r²SCAN on rescaled PBEsol geometries predicts that cleavage along a (0001) plane doped with Fe at Co sites in cobalt in P6₃/mmc, no. 194 (1 Fe per 4 primitive in-plane unit cells (planar density 4.78 × 10¹⁴ cm⁻²), electrically neutral cell, fracture plane between layers initially 1.98 Å apart) (remark: not checked against measurements) has a rigid ΔW_sep per Fe atom (doped minus pure crystal) of -0.01 eV, a critical cleavage stress σ_c for rigid separation, estimated at the PBEsol peak-stress opening of 34.7 GPa and a relative change in peak traction with respect to the pure crystal, estimated at the PBEsol peak opening of 0.0 %.